Computed values

## orthorhombic FeSi2, point defect Ag_Fe (site 2 of 2), 1 out of 8
PBEsol+DMFT results
largest persistent d-electron local moment in the paramagnet: 0.263 μ_B
max. instantaneous d moment: 1.574 μ_B

## cubic Zn2VO4 in Fd-3m, no. 227
PBEsol+DMFT results
largest persistent d-electron local moment in the paramagnet: 0.975 μ_B
max. instantaneous d moment: 1.550 μ_B